Simulation summary

According to LAK on r²SCAN geometries, a Ga atom (bonded to 4 O; 3.30 Å from the defect) at an O vacancy with one H 3.4 Å away (charge +1; as H on metal; the missing O was bonded to 2 Ga and 1 Zn; the metals nearest to the vacant site are Ga at 1.7 Å, Ga at 2.0 Å, Zn at 2.1 Å, Ga at 3.3 Å and Zn at 3.4 Å) in gallium zinc oxide (amorphous, 2 Ga per 1 Zn) (remark: such values missed their lab check; a learned potential made the glass; the sign means little, as η is near 1) has a quadrupole interaction constant C_Q of the ⁷¹Ga nucleus of 16.7 MHz.